formula, symmetry, method, result
Ba2Ni2Ge2N, C2/m, DFT-r2SCAN, Ge 4p electron count per atom (filled states) 3.2; centroid of the occupied Ge 4p PDOS (EF = 0) -2.55 eV; N 2p electron count per atom (filled states) 4.4; centroid of the occupied N 2p PDOS (EF = 0) -4.16 eV
LiCuNp2O2Te2, #115, DFT-r2SCAN, O 2p electron count per atom (filled states) 4.7; VBM-referenced center of mass of the occupied O 2p partial DOS -4.84 eV; Te 5s electron count per atom (filled states) 1.7; VBM-referenced center of mass of the occupied Te 5s partial DOS -11.60 eV; Te 5p electron count per atom (filled states) 4.8; VBM-referenced center of mass of the occupied Te 5p partial DOS -3.13 eV
Y2Hf3Ge4, #92, DFT-r2SCAN, Y 4d electron count per atom (filled states) 2.1; centroid of the occupied Y 4d PDOS (EF = 0) -2.29 eV; Hf 5d electron count per atom (filled states) 3.1; centroid of the occupied Hf 5d PDOS (EF = 0) -2.13 eV; Ge 4s electron count per atom (filled states) 1.3; centroid of the occupied Ge 4s PDOS (EF = 0) -8.93 eV
Ca3AlTi2Si3O14F, #2, DFT-r2SCAN, O 2p electron count per atom (filled states) 5.1; VBM-referenced center of mass of the occupied O 2p partial DOS -2.23 eV; F 2p electron count per atom (filled states) 5.7; VBM-referenced center of mass of the occupied F 2p partial DOS -5.18 eV
Ta5AlP2, #140, DFT-r2SCAN, Ta 5d electron count per atom (filled states) 4.2; centroid of the occupied Ta 5d PDOS (EF = 0) -3.06 eV; Al 3p electron count per atom (filled states) 2.5; centroid of the occupied Al 3p PDOS (EF = 0) -3.24 eV; P 3p electron count per atom (filled states) 3.5; centroid of the occupied P 3p PDOS (EF = 0) -5.81 eV
MgSi, Pnma, DFT-r2SCAN, Si 3p electron count per atom (filled states) 3.7; centroid of the occupied Si 3p PDOS (EF = 0) -3.74 eV
La3SbN, #127, r²SCAN+rVV10, La 5d electron count per atom (filled states) 2.0; centroid of the occupied La 5d PDOS (EF = 0) -2.17 eV; La 4f electron count per atom (filled states) 0.2; centroid of the occupied La 4f PDOS (EF = 0) -2.03 eV; Sb 5s electron count per atom (filled states) 1.5; centroid of the occupied Sb 5s PDOS (EF = 0) -9.66 eV
BaCu3Si2, #12, DFT-r2SCAN, Ba 5p electron count per atom (filled states) 6.0; centroid of the occupied Ba 5p PDOS (EF = 0) -13.32 eV; Cu 3d electron count per atom (filled states) 9.7; centroid of the occupied Cu 3d PDOS (EF = 0) -3.37 eV; Si 3p electron count per atom (filled states) 3.5; centroid of the occupied Si 3p PDOS (EF = 0) -2.89 eV